First-principles data

formula, space group, case, functional, computed band gap [eV], experimental value
marcasite FeS2, Pnnm, at 2 GPa, HSE06, 2.18, -
trigonal CsLaS2O8, #164, -, HSE06, 6.88, -
cubic BeZn3Te4, #215, -, HSE06, 2.74, -
theta-Al2O3, C2/m, at 3 GPa, PBEsol, 4.67, "Al2O3 (θ, C2/m) at ambient pressure: band gap 7.4 eV"